* rock-salt titanium carbide in Fm-3m: GFN1-xTB (tight binding) (remark: without LO-TO splitting) ω_max(Γ) 379 cm⁻¹